Simulation summary

We ran r2SCAN+rVV10 on La7SbO12 in R-3 and found that its net magnetization is 0.00 μB/atom. When BaNb7O9 in P4/mmm is calculated with r²SCAN, the net magnetization is 0.00 μB/atom. When BaSr2AlO4F in I4/mcm is calculated with HSE06, the calculated VBM–CBM gap is 6.12 eV. We ran r²SCAN on a La8AuTa7O32(001) slab in P1 and found that its surface energy γ is 1.07 J m-2.